Ga2GeSe (#122) | GLLB-SC | mean electron effective mass: 0.04 electron masses
HgCd3S3Te (#160) | PBEsol (remark: doubtful: the gap is so narrow that the bands may be inverted) | mean electron effective mass: 0.04 electron masses
B2AlInPAs3 (#8) | M06-SX | mean electron effective mass: 0.24 electron masses
InAlS2Se (#9) | r²SCAN | mean electron effective mass: 0.32 electron masses
BaPdTe2O6 (C2/c) | r²SCAN (remark: doubtful) | mean electron effective mass: 3.82 electron masses
Sr2PdO4 (Cmmm) | HSE06 | mean electron effective mass: 1.58 electron masses
MgPbSe2 (#160) | MS-PBEl | mean electron effective mass: 0.35 electron masses
AlGa2InSb4 (#121) | TM (remark: doubtful) | mean electron effective mass: 0.04 electron masses